SnAg2Sc2S6 (010) in C2/m, no. 12, 16.7 Å slab; HSE06; electron affinity 4.05 eV
CoLaBC in P4/nmm, no. 129; PBEsol; electronic DOS in a window of about ±0.2 eV centered on the Fermi energy 0.957 states/eV per atom; spin polarisation near the Fermi level -38.55 %; GH 52.98 GPa; E_Hill 141.0 GPa; C11 210.8 GPa; C12 114.5 GPa
Mo3NbS4Se4 in Pmm2, no. 25, neutral point defect V_Mo (site 1 of 3), 24-atom simulation cell; rev-vdW-DF2; electronic DOS in a window of about ±0.4 eV centered on the Fermi energy 0.640 states/eV per atom
cadmium diarsenide (001) in P41212, no. 92, 20.6 Å slab; PET-OMAD-S (machine-learned potential); surface energy per unit area 0.32 J/m²
SnAuBa (11-20) in P63/mmc, no. 194, 9.4 Å slab; r2SCAN+SOC; surface energy per unit area 0.70 J/m²
RhNb4Ti4 in I4/mmm, no. 139, point defect Ta_Nb, 1 out of 12; r2SCAN+SOC (remark: doubtful: it includes the strain energy of another functional's geometry); substitution energy E_sub 0.08 eV
ordered BiSeI0.25Cl0.75 in Pm, no. 6; PBEsol; mean atomic volume 29.6 Å^3/atom
TlGeI3 in Pnma, no. 62; sX-LDA; computed bandgap energy 2.36 eV